formula, case, functional, remark, result
clean α-Al2O3(0001), "Cl atom (in Cl2HSi; bonded to Si, and to Al of the surface; one of 2 alike) of reacted SiHCl3 (split into Cl2HSi (on Al and O) and Cl (on Al)), coverage 0.73 per nm²", r2SCAN on r2SCAN+rVV10 geometries, other products may be lower, "ground-state Bader charge of Cl -0.77 e; final-state Bader charge of Cl, including the core-hole charge -0.02 e; adsorbate Bader electron gain in the core-hole state (overstates charge transfer) 0.17; max–min spread in initial-state Cl 2p3/2 chemical shifts among like atoms 0.21 eV"
"vacancy-compensated Cd-doped ZrO2 (monoclinic, P21/c) with 3.12% Cd on cation sites and 1.56% vacancies on O sites", "stress-free, one quasi-random Zr31CdO63 cell", LDA, not checked against measurements, smallest of the three pseudocubic lattice parameters 5.094 angstrom; length of the middle pseudocubic axis 5.180 angstrom; largest of the three pseudocubic cell lengths 5.254 angstrom
"monoclinic β polymorph of Ga2O3 (C2/m) with Ga-site Al doping (site fraction 8.33%, dopant density 3.2×10²¹/cm³)", "periodic array of neutral dopants, site beside 6 O, at the undoped r2SCAN lattice, site symmetry m, no spin-orbit coupling", LAK on r2SCAN geometries, "not checked against measurements; another form is close in energy, and other methods may prefer it", Ω_cell × rms electron–dopant matrix element Mkk′ for k and k′ 0.87 Å⁻¹ apart at 1.74 eV from the band edge 22 eV Å³
SiH3OC(CF3)(CHC(CF3)(O))_ad → hfac_ad + SiH3_ad at the rhodium (111) surface, hfac: hexafluoroacetylacetonate, r2SCAN+rVV10//rev-vdW-DF2, "the same calculation in rev-vdW-DF2 missed its lab check; it probably has a faster way to split; only an estimate, as no saddle converged; the slab's lower magnetic state isn't used; a reactant or product has no intact minimum", transition-state energy relative to the gas-phase reactant -0.56 eV